Q: What does PBE+D3 give for cubic K3Sb?
A: The computed smallest direct gap is 0.799 eV.
As measured, it has a band gap of 1.4 eV (cubic, p-type).